First-principles data

V_O with 2 added H near the a-HfO₂/a-SiO₂ interface, d_int = 5.5 Å (in a-HfO₂, from interface #1) by HISS (remark: one site in one model; a lower structure may be missing; the passivant doesn't stay bonded at the defect; not checked against measurements) → E_b relative to 2 free H atoms (positive if bound), E_F at the VBM of a-HfO₂ 12.68 eV, E_bind(2 H) referenced to free atoms, positive for binding, at E_F = midgap of a-HfO₂ 6.33 eV
V_N–2H complex near the Al₂O₃/GaN(0001) interface, 0.9 Å deep in GaN, interface 2, N-face (0001̄) GaN/Al₂O₃ by HISS (remark: one site in one model; not checked against measurements) → E_b relative to 2 free H atoms (positive if bound), at fixed charge q = +2 5.70 eV, E_b relative to 2 free H atoms (positive if bound), at fixed charge q = +1 3.84 eV, E_b relative to 2 free H atoms (positive if bound), at fixed charge q = 0 4.11 eV, E_b relative to 2 free H atoms (positive if bound), at fixed charge q = -1 4.87 eV, E_b relative to 2 isolated H atoms (E_b > 0 if bound), E_F at midgap of GaN 5.33 eV, binding energy relative to 2 atomic H (positive if bound), E_F = E_VBM + E_g of GaN 4.30 eV
an O vacancy with added 2 H near the interface of orthorhombic Hf0.5Zr0.5O2(100) on amorphous SiO2, 1.8 Å into the orthorhombic Hf0.5Zr0.5O2 from interface 1 by HSE06 (remark: one site in one model; the defect moves or rebonds away from this site; a nearby site is lower; a lower state of another sort isn't counted; not checked against measurements) → E_b relative to 2 free H atoms (positive if bound), at fixed charge q = +2 2.41 eV